Computed values

## Ca2AgGa3Al4 [P-4m2]
DFT-PBEsol results
density of states within about 0.4 eV of the Fermi level: 0.282 states/eV per atom